When Cs2SiSe2S in C2/m is calculated with r2SCAN+rVV10, the mh* (∥ b) is 2.3 m_0, the mh at 13° to [001] is 4.5 m_0 and the mh* (13° from a*) is 4.8 m_0.

We ran r²SCAN on YSc₂Cu₉ in R-3m, No. 166 and found that its number of electrons in occupied 4d states per Y atom is 2.3, its occupied Y 4d band centre relative to EF is -2.69 eV, its number of electrons in occupied 3d states per Sc atom is 1.9, its occupied Sc 3d band centre relative to EF is -2.08 eV, its number of electrons in occupied 3d states per Cu atom is 9.7 and its occupied Cu 3d band centre relative to EF is -3.27 eV.

We ran r²SCAN on KPd₂P₂ in C2/m, No. 12 and found that its ρλ along the worst axis is 604 ×10⁻¹⁶ Ω m².

When HfCuIn in Cmcm, No. 63 is calculated with r²SCAN, the imaginary dielectric function ε2 (interband only) at 0.5 eV is 34, the imaginary dielectric function ε2 (interband only) at 0.75 eV is 25, the imaginary dielectric function ε2 (interband only) at 1 eV is 28, the imaginary dielectric function ε2 (interband only) at 1.25 eV is 23, the imaginary dielectric function ε2 (interband only) at 1.5 eV is 22 and the imaginary dielectric function ε2 (interband only) at 2 eV is 23.

We ran r2SCAN+rVV10 on NaTlSnBr₆ in P-31c, No. 163 and found that its average volume of sodium atoms by Bader partitioning is 9.5 Å^3, its average volume of thallium atoms by Bader partitioning is 32.5 Å^3, its average volume of tin atoms by Bader partitioning is 14.8 Å^3 and its average volume of bromine atoms by Bader partitioning is 40.5 Å^3.

We ran r²SCAN on V₆PtGa in Pm-3, No. 200 and found that its number of electrons in occupied 4p states per Ga atom is 2.7 and its occupied Ga 4p band centre relative to EF is -3.11 eV.

When CuAs in P6₃/mmc, No. 194 is calculated with r²SCAN, the average volume per atom is 16 A^3/atom.

We ran r2SCAN+rVV10 on Ba₂AsBr in R-3m, No. 166 and found that its average volume of barium atoms by Bader partitioning is 30.3 Å^3, its average volume of arsenic atoms by Bader partitioning is 47.2 Å^3 and its average volume of bromine atoms by Bader partitioning is 44.3 Å^3.